DFT results

NiCl2(10-14) carrying one additional NiCl2 formula unit, reaction Ni* + NMe3(g) → Ni(NMe3)* at the added Ni atom (originally bonded to 4 Cl), cell area 1.44 nm²
functional: ωB97M-V//r²SCAN+rVV10
remark: not checked against measurements
ΔE of ligand uptake: -2.07 eV

breaking of the Zr-O bond in a cluster model of ZrO2, Zr(OH)F2-OZr(OH)3, on reaction with H3PO4 in the aqueous phase, 3 additional explicit H₂O, etchant at 1 mol L⁻¹, path starting with binding of the new group at the metal center
functional: LC-ωPBE-D3(BJ)/SMD//B3LYP-D4
remark: this method missed its lab check; includes the metal's uptake of water; the metal may hold too few waters; forms with a further bridge, which can be much lower, were left out
G_rel of the reactant complex (RC) at 25 °C, with the infinitely separated reactants set to zero: -104.6 kJ mol⁻¹
G(TS1) − G(separated reactants) for Zr–O formation at 25 °C: -95.9 kJ mol⁻¹
G_rel of the 1st intermediate (intact bond, new metal-bound group other than H2O, T = 25 °C, referenced to separated reactants): -146.2 kJ mol⁻¹
G_rel of the 2nd TS (H transfer, 25 °C, reference: reactants at infinite separation): -122.4 kJ mol⁻¹
Gibbs free energy change at 25 °C from the separated reactants to the second intermediate, with the bond intact and a new non-water ligand on the metal center: -140.2 kJ mol⁻¹
ΔG(TS3, Zr–O formation) vs. separated reactants at 25 °C: -108.2 kJ mol⁻¹

4H-SiC, Be–P defect pair (BeSi–PC), 4H polytype, charge 0, spin 1/2, on the hexagonal site of Si and the quasi-cubic site of C, about C1 symmetry, nucleus: C with 1 Be at 1.81 Å and 3 Si at 1.85 to 1.86 Å, 2.95 Å from the atom with the most spin
functional: r²SCAN on HSE06 geometries
remark: in a test radical the isotropic part was over 25% off the all-electron value
isotropic ¹³C hyperfine coupling constant: 16.7 MHz
dipolar part of the ¹³C hyperfine interaction, (A∥ − A_iso)/2: 7.45 MHz

wurtzite GaN [P63mc], interstitial Pt, charge +3, spin 1/2, about C1 symmetry, nucleus: Ga with 4 N at 1.82 to 2.09 Å and 1 Pt at 2.40 Å, 2.4 Å from the atom with the most spin
functional: HSE06 hybrid DFT
remark: this charge is never the stable one; the isotropic part lacks core polarization
smallest-magnitude principal value of the ⁶⁹Ga hyperfine tensor: -26.7 MHz
gallium-69 hyperfine parameter along the principal axis of second-strongest coupling: -30.5 MHz
largest-magnitude principal value of the ⁶⁹Ga hyperfine tensor: -31.3 MHz

m-ZrO2, La–Nb defect pair (LaZr–NbZr), charge +1, spin 1/2, about C1 symmetry, nucleus: La with 7 O at 2.31 to 2.43 Å, part of the defect, 4.39 Å from the atom with the most spin
functional: DD-PBE0 on HSE06 geometries
remark: a lower, rearranged state exists; the isotropic part lacks core polarization
isotropic HFCC for lanthanum-139: 115 MHz
lanthanum-139 axial hyperfine parameter b (with A∥ = a + 2b): 37.6 MHz

single Pd adatom at a densely packed step edge of Rh(100)
functional: r²SCAN+rVV10
remark: the program warned about an electronic state; the slab's magnetism may be an artefact
relative energy of the lower-edge step site (terrace = 0): -0.343 eV

the gas-phase abstraction NbH3Cp2 + CH3 → NbH2Cp2 + CH4
functional: ωB97X-D3(BJ)
298 K reaction entropy at 1 bar: 0.0 J/(mol K)
zero-point energy correction to the reaction enthalpy: 13.8 kJ mol⁻¹

polar orthorhombic (Pca21) ZrO2 with Sc on 12.5% of the cation sites and compensating vacancies on 3.12% of the O sites, (001) film, in-plane biaxial strain 0%, a single quasi-random Zr28Sc4O62 configuration
functional: GGA-PBEsol
remark: not checked against measurements
lattice constant a: 5.218 angstrom
b-axis lattice constant: 5.053 angstrom
c: 5.090 angstrom

bare Ru(0001), band of the antisymmetric Si-C stretch of CH3 bonded to Ru and Si (one mode per cell) at the reacting site after the step SiHMe3 → SiMe3* + H*, 1.0 nm² cell
functional: GGA-PBEsol
remark: the product may have lower forms
average length of the stretching bonds: 1.930 angstrom

carbon interstitial close to the amorphous Al2O3/amorphous InGaZn4O7 interface, 3.5 Å into the amorphous InGaZn4O7 from interface 2, bonded to 3 O at charge +4, bonded to 1 In + 2 O at charge +2, Fermi level at the VBM of amorphous InGaZn4O7, against graphite
functional: HISS
remark: one site in one model; includes a wider rearrangement of the stack; not checked against measurements
ΔHf (q = +3): -5.06 eV
ΔHf (q = +2): -4.02 eV

AlN(10-10), with one NH2 on each top Al and one H on each top N, reaction N-H* + Ti(OiPr)4 → N-Ti(OiPr)3* + iPrOH (first ligand exchange), 0.93 nm² cell
functional: r²SCAN+rVV10
outward dipole moment change Δμ per cell after the reaction step, relative to the surface before it, excluding any gas-phase product: -0.19 e Å

amorphous In-Ga oxide (In:Ga = 1:5), O atom (bonded to 3 Ga; 3.27 Å from the defect) at interstitial H (charge +1; as a hydroxyl; nearest metals Ga at 2.4 Å, Ga at 2.5 Å, In at 2.5 Å, Ga at 2.7 Å and Ga at 3.3 Å)
functional: LAK on r²SCAN geometries
remark: such values missed their lab check; a learned potential made the glass
nuclear quadrupole coupling constant C_Q of ¹⁷O: 5.53 MHz

hydrogen loss from adsorbed CH3C(CH3)NCH (CH3C(CH3)NCH* → CH3C(CH2)NCH* + H*) on the Ni/Si-terminated NiSi(010) slab with bulk axes b < a < c
functional: r²SCAN+rVV10//rev-vdW-DF2
remark: not checked against measurements
energy of reaction with all species adsorbed separately: -0.41 eV

aqueous half-reaction [Cu(NH3)(H2O)5]³⁺ + e⁻ ⇌ [Cu(NH3)(H2O)4]²⁺ + H2O
functional: r²SCAN-D4/SMD//B3LYP-D4 with 12 explicit outer waters
remark: the method's mean absolute error on like measurements is 0.30 V; a structure keeps a stray imaginary mode
standard-state reduction potential referenced to SHE: 1.90 V

the second intermediate in the aqueous cleavage of the Si-N bond of Si(NHSiH3)F2-NHSiH3 (a cluster model of silicon nitride) by H2PO4⁻, 3 further explicit waters, etchant at 1 mol/L, associative path; at this point: adduct
functional: ωB97M-V/SMD//B3LYP-D4
Si-N WBO (bond to leaving group): 0.43
IAO partial charge of the central Si: 1.90 e
IAO charge on the leaving N: -0.95 e
Si-O Wiberg bond order (new bond): 0.65

a-In–Ga–Zn–O with cation ratio In:Ga:Zn = 5:1:3, Zn atom (bonded to 4 O at 1.91 to 1.98 Å), quenched, defect-free, sample ID 5
functional: r²SCAN with semicore states
remark: such values missed their lab check; a learned potential made the glass
⁶⁷Zn quadrupolar coupling constant C_Q: 13.5 MHz

O interstitial (O_i) near the interface, o-Hf0.5Zr0.5O2(100) on a-SiO2, 0.4 Å into the orthorhombic Hf0.5Zr0.5O2 from interface 2, bonded to 1 Hf + 1 Si + 1 Zr at charge +2, bonded to 1 Hf + 1 Si + 1 Zr at charge -2
functional: TASK
remark: one site in one model; a metastable level in HSE06; the defect moves or rebonds away from this site; the same calculation in HSE06 missed its lab check
Fermi energy, from the orthorhombic Hf0.5Zr0.5O2 VBM, at which charge states 0 and -1 are equally stable: 2.58 eV
Fermi energy, from the orthorhombic Hf0.5Zr0.5O2 VBM, at which charge states -1 and -2 are equally stable: 0.81 eV

zinc blende SiGe, substitutional Mn impurity at the Si site (MnSi), an ordered alloy, charge +1, spin 1, about Td symmetry, nucleus: Ge with 3 Si at 2.39 Å and 1 Mn at 2.51 Å, 2.51 Å from the atom with the most spin, mean of 4 alike
functional: PBEsol on HSE06 geometries
remark: may be spin-contaminated
Voronoi atomic spin population ρ: -0.106 electrons

amorphous Na2Si2O5, reaction Si-O + HF → Si-F + H-O of one molecule with one Si-O bond, at one 1.61 Å bond picked as typical, with the attacked Si bonded to 4 O, and the leaving O to 2 Si at an angle of 162° to the bond
functional: PBE0-D3(BJ) on r²SCAN+rVV10 geometries
remark: not checked against measurements; a learned potential made the glass; other bonds change too; the search is unsure in glasses with a metal
pre-reaction complex (PRC) formation energy from the free gas molecule and the empty glass host: -0.04 eV

amorphous In-Ga-O with In:Ga = 2:1, In atom (with a share of the trapped electrons; neighbours O at 2.16, 2.17, 2.20 and 2.64 Å; nearest metal In at 2.83 Å; 4.54 Å from the defect) at interstitial H (charge -1; as a hydroxyl; nearest metals Ga at 2.5 Å, In at 2.6 Å, In at 2.7 Å, Ga at 2.8 Å and In at 3.5 Å)
functional: LAK on r²SCAN geometries
remark: such values missed their lab check, which had only other elements; a learned potential made the glass; it may ionize in a larger cell; metals trap two of the electrons, and in HSE06 such forms are almost never as stable as charge +1
C_Q(¹¹⁵In): -389 MHz
quadrupolar asymmetry parameter ηQ: 0.17

diffusion of the pair of substitutional Sn and a vacancy on Ni sites along the Σ3 (111)[1-10] symmetric tilt grain boundary in CsCl-type NiAl
functional: RPBE
remark: not checked against measurements
segregation energy relative to the same defect in bulk NiAl (negative = favourable): -1.94 eV

bare Al(111) surface, band of the antisymmetric C-H stretch of CH3 bonded to N (2 modes per cell) at the reacting site after the step SiMe3(NMe2) → SiMe3* + NMe2*, simulation cell of 1.1 nm²
functional: GGA-PBEsol
remark: the product may have lower forms
average length of the stretching bonds: 1.108 angstrom

HfO2 + 6.25 at.% Al + 6.25 at.% Nb (cation basis), orthorhombic Pbca, antipolar, lattice-matched to the polar phase's (001) plane under 0% biaxial strain, own minimum-energy orientation, cation disorder from a single Hf28Al2Nb2O64 SQS
functional: r²SCAN+rVV10
ECN(Al): 5.4
average bond length of Al: 1.979 angstrom
ECN(Hf): 6.8
average bond length of Hf: 2.136 angstrom
ECN(Nb): 6.6
average bond length of Nb: 2.049 angstrom

MFM capacitor at V = 0 (film: Pca21 Hf0.5Zr0.5O2 (001), both electrodes: RuO2 (100) with O termination), 8 cation planes thick, ordered alloy, rutile RuO2 strained to fit the film, abrupt single-domain model, polarization counted from cubic fluorite, with 1 O removed for each outermost cation at its top interface
functional: PBEsol on r²SCAN+rVV10 geometries
remark: not checked against measurements; an electrode reconstructed; sensitive to spin
interface-averaged electron Schottky barrier in the up-polarized state minus that in the down-polarized state: 0.85 eV

gallium vacancy near the heterointerface of pseudomorphic Al0.5Ga0.5N grown on GaN(0001), 1.6 Å into the GaN from interface 2, the N face, (000-1), of GaN against Al0.5Ga0.5N, at a site bonded to 4 N, Fermi level at the VBM of GaN, against α-Ga
functional: HISS
remark: one site in one model; the defect moves or rebonds away from this site; a hybrid's energy for a metal is a doubtful reference; not checked against measurements
ΔHf (q = +4): 4.51 eV
ΔHf (q = +2): 6.28 eV

rhombohedral Bi2Se3 [R-3m], substitutional Ag impurity at the Bi site (AgBi)
functional: HSE06 hybrid DFT
nearest-neighbour Ag–Se distance, charge state -2: 2.60 angstrom
silver displacement from the lattice site in the -2 charge state: 1.03 angstrom

bulk crystalline LaCl3 [P63/m], etch reaction LaCl3(s) + PF3(g) → LaCl3(PF3)(g)
functional: ωB97M-V//r²SCAN+rVV10
remark: only r2SCAN+rVV10 has a lab check's verdict
overall reaction energy, normalized per atom removed: 3.39 eV

hydroxylated monoclinic HfO2(-111), with 2.3 terminal OH and 2.3 bridging OH per nm², C atom (in C8H18HfO2; bonded to 3 H and C; one of 6 alike) of the adsorbed product of the step O-H* + O-Hf(OtBu)3* → (O)2Hf(OtBu)2* + tBuOH (earlier: Hf(OtBu)4 binds at O-H and loses OtBu as tBuOH), coverage 0.76 per nm²
functional: HSE06 ΔSCF on r²SCAN+rVV10 geometries
remark: not checked against measurements; the product may have lower forms
core-level C 1s binding-energy shift (relative to C bonded to 3 H and C in gaseous Hf(OtBu)4): -0.36 eV

diamond-cubic Ge [Fd-3m], P on Ge's site next to a vacancy of Ge, at the measured lattice, charge -2, spin 1/2, about Cs symmetry, nucleus: Ge with 3 Ge at 2.48 to 2.53 Å, with the most spin, mean of 2 alike
functional: HSE06 hybrid DFT
remark: probably depends on the cell's size; sensitive to the k-mesh
Voronoi atomic spin population ρ: 0.165 electrons
atomic s spin population ρs (PAW sphere): 0.050 electrons
atomic p spin population ρp (PAW sphere): 0.060 electrons

ZrSiO<sub>4</sub> glass, reaction Zr-O + NH3 → Zr-NH2 + H-O of one molecule with one Zr-O bond, at one 1.99 Å bond picked as typical, with the attacked Zr bonded to 6 O, and the leaving O to 3 Zr at angles of 107° and 119° to the bond
functional: r²SCAN on r²SCAN+rVV10 geometries
remark: the same calculation in r2SCAN+rVV10 missed its lab check on reaction energies; a learned potential made the glass; other bonds change too; the search is unsure in glasses with a metal; the attacked bond doesn't fully break
reaction energy relative to the gas-phase molecule and the pristine glass (negative = exothermic): 1.30 eV

bare GaAs(110) surface, C atom (bonded to 3 H and Al; C-Al 1.97 Å) of intact adsorbed AlMe2Cl, surface coverage 0.74 nm⁻²
functional: HSE06 ΔSCF on r²SCAN+rVV10 geometries
remark: not checked against measurements
chemical shift of the carbon 1s binding energy relative to carbon bound to 3 H and Al in vapour-phase dimethylaluminium chloride: -1.76 eV

Ge4Se3S [P-1], substitutional Pd impurity at the Ge site (PdGe), ordered alloy, 2i site coordinated by 1 S and 2 Se, mean distance 2.53 Å
functional: DD-RSH-CAM
remark: may be too deep
ZPL position for hole capture by a center of charge -2: 0.89 eV